Calculated properties

DFT-LDA run on HfZrO4 (C2/c, No. 15) finished: ΔE relative to the Pmmn configuration = -0.419 meV per atom